DFT results

Formula	Theory	Remark	Energy of the undecet relative to the singlet [kJ/mol]
gaseous [MnBr2]2	ωB97M(2)//PBE0-D3(BJ)	a ground state's spin is unsure	7.0